{"compound": "trigonal Al₉PtMoW", "space_group": "P312", "system": "Sn_Al center (site 4 of 4), on 1 of 27 sublattice sites", "method": "HSE06", "remark": "doubtful: it includes the strain energy of another functional's geometry", "substitution energy E_sub [eV]": 1.0}
{"compound": "HfAgZn", "space_group": "P-62m", "system": "(10-10) surface, 6.7 Å film", "method": "r²SCAN", "E_vac − E_F [eV]": 4.3}